## SiO$_2$ on Si$_{0.75}$Ge$_{0.25}$(001) coherently strained to Si, Si dangling bond (backed by two Si and one Ge, a centre of the Pb family) near the interface, 0.9 Å into the Si0.75Ge0.25 from interface 1, total charge 0, reaction: Si-H → bare Si + H on a nearby anion
r2SCAN + harmonic transition-state theory results
remark: one path at one site in one model; only H's modes are counted; no tunnelling; the same calculation in HSE06 missed its lab check
H/D KIE for the forward step at 125 °C: 2.1
H/D KIE for the forward step at 400 °C: 1.7